Simulation summary

bare Mo(110) versus amorphous Si3N4 with 4.3 NH2 and 4.3 NH per nm², initial uptake of MoCl5 after the inhibitor tris(dimethylamino)(methyl)silane (100 Pa; a full layer wherever it stays), precursor at 10 Pa by transition-state theory on optB88-vdW//r²SCAN+rVV10 (no better than guessing on published processes) (remark: r2SCAN+rVV10 missed its lab check on sticking probabilities; first steps on ideal surfaces, not a film's selectivity; one patch of a glass that a learned potential made; the limits are for a further step that takes 1 s or no time; the slab has a lower form; this approach missed its lab check on selectivity; uptake on Mo(110) may be too high; uptake on Si3N4 may be too high) -> minimum log10 ratio of the uptake rate on Mo(110) to that on Si3N4 at 400 °C -1.9, upper limit of log10 of the uptake rate on Mo(110) over that on Si3N4 at 400 °C 0.0